Calculated properties

LAK on r2SCAN geometries predicts that an O atom (bonded to 4 In; 2.99 Å from the defect) at an O vacancy holding one H (charge +1; as H on metal; the missing O was bonded to 4 In; nearest metals In at 2.1 Å, In at 2.1 Å, In at 2.4 Å, In at 2.5 Å and In at 3.6 Å) in a-In-Zn-O (cation ratio In:Zn = 1:1) (remark: such values missed their lab check; a learned potential made the glass; the sign means little, as η is near 1) has a ¹⁷O C_Q of -0.81 MHz.